Simulation summary

With DD-PBE0 on HSE06 geometries, we obtain for the Hf interstitial in diamond cubic silicon (charge +2, spin 1, about C3v symmetry, nucleus: Si with 4 Si at 2.33 to 2.52 Å and 1 Hf at 2.52 Å, 2.52 Å from the atom with the most spin, mean of 3 alike) (remark: the ground state is unsure) a ∫(ρ↑ − ρ↓) dV over the atom's Voronoi cell of 0.051 electrons.